HSE06 run on Zr3Te (#123), substitutional phosphorus on the tellurium site (P(Te)), sublattice concentration 1/8 finished: energy of substitution = -0.34 eV